DFT results

At the r2SCAN level, indium substituting for silicon near the interface of amorphous SiO$_2$ on amorphous InGaZnO$_4$ (1.4 Å from interface 1 in a-SiO$_2$, coordinated by 4 O) (remark: one site in one model; the same calculation in HSE06 missed its lab check) shows a Fermi level above the amorphous InGaZnO$_4$ VBM at which charge states 0 and -1 have equal formation energy of 0.00 eV.